Calculated properties

La2EuSi2 [P4/mbm] by r2SCAN => volume 28.2 Å³ per atom
Sn₂Hf₆P [P6̄2m, No. 189] by r2SCAN => wavelength (dip in reflectance) 400 nm, reflectance (dip in reflectance) 41 %
Cr₅BaSe₈ [C2/m, No. 12] by r2SCAN => bulk modulus 62 GPa
Zr₃Ca₅F₂₂ [P2₁2₁2, No. 18] by r2SCAN => elastic constant (C11) 169 GPa, elastic constant (C12) 63.8 GPa, elastic constant (C13) 73.1 GPa, elastic constant (C22) 147 GPa, elastic constant (C23) 66.0 GPa, elastic constant (C33) 114 GPa